Computed values

r²SCAN+rVV10 run on SrPbTi2O6 [I-42m] finished: computed smallest direct gap = 2.330 eV
GFN1-xTB (tight binding) run on Ge3Si2 [R-3m], +1.2% biaxial strain in the (0001) plane finished: computed smallest direct gap = 0.365 eV